Calculated properties

Q: What does DFT (r2SCAN) give for Ti3Rh2Pt (P4/mmm)?
A: The mean Bader atomic volume of titanium is 9.7 Å³, the mean Bader atomic volume of rhodium is 19.5 Å³ and the mean Bader atomic volume of platinum is 21.7 Å³.

Q: What does DFT (r2SCAN) give for Ga₄Ge₂Y₃ (P6̄2m, No. 189)?
A: The mean Bader atomic volume of yttrium is 16.3 Å³, the mean Bader atomic volume of gallium is 20.3 Å³ and the mean Bader atomic volume of germanium is 26.3 Å³.

Q: What does r²SCAN+rVV10 give for C22H14F2 (P-1)?
A: The mean Bader atomic volume of carbon is 10.5 Å³, the mean Bader atomic volume of hydrogen is 6.6 Å³ and the mean Bader atomic volume of fluorine is 16.1 Å³.

Task: estimate the DFT (r2SCAN) result for h-ZrRuP (P-62m).
Answer: mean Bader atomic volume of zirconium 12.8 Å³, mean Bader atomic volume of ruthenium 16.5 Å³ and mean Bader atomic volume of phosphorus 16.4 Å³

Q: What does DFT (r2SCAN) give for Fe₈InZr₃ (R3m, No. 160)?
A: The mean Bader atomic volume of zirconium is 14.3 Å³, the mean Bader atomic volume of iron is 14.5 Å³ and the mean Bader atomic volume of indium is 18.6 Å³.

Q: What does r²SCAN+U+rVV10 give for TlMoOI4 (C2)?
A: The mean Bader atomic volume of thallium is 30.0 Å³, the mean Bader atomic volume of molybdenum is 13.5 Å³, the mean Bader atomic volume of oxygen is 14.2 Å³ and the mean Bader atomic volume of iodine is 41.8 Å³.

Q: What does DFT (r2SCAN) give for MnNi4Zn3 (R-3m)?
A: The mean Bader atomic volume of manganese is 10.7 Å³, the mean Bader atomic volume of nickel is 12.4 Å³ and the mean Bader atomic volume of zinc is 11.3 Å³.

Task: estimate the DFT (r2SCAN) result for AuLa₂Zn (Pmma, No. 51).
Answer: mean Bader atomic volume of lanthanum 24.2 Å³, mean Bader atomic volume of gold 31.6 Å³ and mean Bader atomic volume of zinc 26.8 Å³

Q: What does DFT (r2SCAN) give for AgGe₃Y₂ (Fmmm, No. 69)?
A: The mean Bader atomic volume of yttrium is 16.7 Å³, the mean Bader atomic volume of silver is 22.8 Å³ and the mean Bader atomic volume of germanium is 23.5 Å³.

Q: What does DFT (r2SCAN) give for CuLa₂S₆Sb (P2₁/c, No. 14)?
A: The mean Bader atomic volume of lanthanum is 20.7 Å³, the mean Bader atomic volume of copper is 11.5 Å³, the mean Bader atomic volume of antimony is 15.6 Å³ and the mean Bader atomic volume of sulfur is 25.5 Å³.

Q: What does DFT (r2SCAN) give for CaZn(SO4)2 (C2/m)?
A: The mean Bader atomic volume of calcium is 12.4 Å³, the mean Bader atomic volume of zinc is 8.7 Å³, the mean Bader atomic volume of sulfur is 3.5 Å³ and the mean Bader atomic volume of oxygen is 14.9 Å³.

Q: What does r²SCAN+rVV10 give for Fr2N2Br (C2/m)?
A: The mean Bader atomic volume of francium is 39.3 Å³, the mean Bader atomic volume of nitrogen is 17.2 Å³ and the mean Bader atomic volume of bromine is 40.3 Å³.

Task: estimate the DFT (r2SCAN) result for Ca2Ag3Sn5 (Cmc21).
Answer: mean Bader atomic volume of calcium 15.2 Å³, mean Bader atomic volume of silver 23.7 Å³ and mean Bader atomic volume of tin 28.9 Å³

Task: estimate the DFT (r2SCAN) result for Al₃Ge₂Hf₃Pt (P6̄2m, No. 189).
Answer: mean Bader atomic volume of hafnium 15.2 Å³, mean Bader atomic volume of platinum 31.7 Å³, mean Bader atomic volume of aluminum 8.4 Å³ and mean Bader atomic volume of germanium 26.1 Å³

Task: estimate the r²SCAN+rVV10 result for Ag2BiAuCl6 (P1).
Answer: mean Bader atomic volume of silver 20.2 Å³, mean Bader atomic volume of bismuth 20.3 Å³, mean Bader atomic volume of gold 26.2 Å³ and mean Bader atomic volume of chlorine 29.5 Å³

Task: estimate the DFT (r2SCAN) result for As₃Cr (Im3̄, No. 204).
Answer: mean Bader atomic volume of chromium 11.8 Å³ and mean Bader atomic volume of arsenic 23.0 Å³